Simulation summary

1. *CH3O → *HCHO + *H on C54-TiSi2(111) (Si-terminated): rev-vdW-DF2 (remark: this method missed its lab check) E_TS − E_IS, with the adsorbed reactant as initial state 1.35 eV